DFT results

Task: estimate the r2SCAN result for AlGa₃InPAs₄ (Cm).
Answer: calculated band gap 0.99 eV

Measurements on unstrained SiC (6H, P63mc) find a band gap of 3.02 eV (low temperature).
Q: What does LDA give for moissanite-6H (SiC) (-1% biaxial strain in the (0001) plane)?
A: The calculated band gap is 1.92 eV.

Task: estimate the PBEsol result for PtV₃Si₄ (Pm).
Answer: calculated band gap 0.00 eV

Measurements on SnS2 (P-3m1) find a band gap of 2.2 eV (n-type).
Q: What does LDA give for 2H-SnS2 (P-3m1) (-0.8% biaxial strain in the (0001) plane)?
A: The calculated band gap is 0.96 eV.